Crystal	Symmetry	Case	Method	Remark	Energy of substitution [eV]
B1 lead monoselenide	-	Br incorporated on the Se sublattice, 1 in every 16 substituted	LDA	doubtful: it includes the strain energy of another functional's geometry	-0.51
Fe2NiTe2	-	Ga substituting for Fe in a sheet, 1 in 8	LDA	doubtful: it includes the strain energy of another functional's geometry	0.22
FeTi₂O₅ (ferrous dititanate)	#2	S incorporated on the O sublattice (next to 2 Fe and 2 Ti), 1 in every 20 substituted	BEEF-vdW	doubtful: it includes the strain energy of another functional's geometry	3.27
WAlO₄	#65	La incorporated on the W sublattice, 1 in every 4 substituted	r²SCAN+rVV10+SOC	-	-2.08
Nb₂MoSe₂Te₄	#156	P incorporated on the Se sublattice (site 1 of 2), 1 in every 8 substituted	r²SCAN+rVV10	doubtful: the cells may differ in a second way, such as a distortion that only some of them made, so their differences needn't come from the stated change	1.08
Ga₂Al₃N₄P	#160	C incorporated on the N sublattice (site 3 of 4), 1 in every 12 substituted	r²SCAN+D4+SOC	-	1.76
MgCu₂SiS₄	#31	Ir incorporated on the Mg sublattice, 1 in every 4 substituted	PBEsol	-	4.46
Mn5Si3-type Zr5Si3	P63/mcm	Co substituting for Si, 1 in 12	PBEsol	doubtful	2.49
Ag₂ZnSnS₃Te	#1	Bi incorporated on the Te sublattice, 1 in every 5 substituted	WC	doubtful: it includes the strain energy of another functional's geometry	0.84
Ta₂WAlC₂	#156	Hf incorporated on the Ta sublattice (site 3 of 4), 1 in every 16 substituted	PET-MAD-S 1.6 (machine-learned potential)	-	-0.37
SnGe₉	#8	In incorporated on the Ge sublattice (site 4 of 5), 1 in every 27 substituted	GAM	doubtful: it includes the strain energy of another functional's geometry	0.89
Ca6Ag16N	Im-3m	Hf substituting for Ca, 1 in 12	PBEsol	-	0.99
Ba5InSi2	Fmmm	Al substituting for In, 1 in 4	mBEEF	doubtful: it includes the strain energy of another functional's geometry	0.88
PdSn₅	#69	Bi incorporated on the Sn sublattice (site 1 of 3), 1 in every 20 substituted	PBEsol	-	0.07
MgAl₂O₄ (magnesium aluminium oxide)	#63	Sb incorporated on the Mg sublattice, 1 in every 10 substituted	r2SCAN	-	9.54
V₂Si₂O₇	#227	S incorporated on the O sublattice (next to 4 V), 1 in every 28 substituted	r2SCAN	doubtful	5.58
CrMn₂AuN	#3	Ag incorporated on the Au sublattice, 1 in every 6 substituted	r2SCAN	-	0.95
Al₂NP	#115	O incorporated on the N sublattice, 1 in every 8 substituted	HSE06	doubtful: it includes the strain energy of another functional's geometry	-1.93
Sb₂Se₂Te	#160	Si incorporated on the Te sublattice, 1 in every 7 substituted	rVV10	-	1.82
Ti₄PdS₈	#12	P incorporated on the S sublattice (site 1 of 3), 1 in every 16 substituted	PET-OMat-S (machine-learned potential)	-	1.25
rutile nickelous fluoride	#136	Cu incorporated on the Ni sublattice, 1 in every 8 substituted	r²SCAN+rVV10	-	1.41
LaTaN₂O	#42	P incorporated on the N sublattice (6-fold site), 1 in every 16 substituted	r²SCAN+SOC	doubtful: it includes the strain energy of another functional's geometry	2.96
CaMnIn4S8	R3m	Ga substituting for In (4-fold site), 1 in 8	SevenNet-l3i5 (machine-learned potential)	not the ground state	0.30
trirutile nickel tantalate	-	Co incorporated on the Ni sublattice, 1 in every 4 substituted	r2SCAN	-	-0.02
stannite Cu₂HgSiTe₄	-	Sn incorporated on the Te sublattice, 1 in every 16 substituted	HSE06	doubtful: it includes the strain energy of another functional's geometry	2.04
MoN (molybdenum mononitride)	#156	H incorporated on the N sublattice, 1 in every 18 substituted	HSE06	-	-0.36
ZnAl3	C2/m	Cd substituting for Zn, 1 in 9	MACE-MPA-0 (machine-learned potential)	-	0.37
Co₂Si (dicobalt silicide)	#62	Pt incorporated on the Co sublattice (site 1 of 2), 1 in every 16 substituted	HSE06	doubtful: it includes the strain energy of another functional's geometry	-1.13
Zr₃AlC₂ MAX phase	#194	Si incorporated on the C sublattice, 1 in every 16 substituted	vdW-DF-cx	doubtful: it includes the strain energy of another functional's geometry	2.73
PbSn₂HgTe₄	#47	Cu incorporated on the Sn sublattice, 1 in every 8 substituted	PBEsol	-	1.20
Ge (germanium)	#96	substitutional Pd (site 1 of 2), 1 in every 48 substituted	r2SCAN	-	0.84
gupeiite (triiron silicide)	-	Co incorporated on the Si sublattice, 1 in every 8 substituted	PBEsol	-	1.83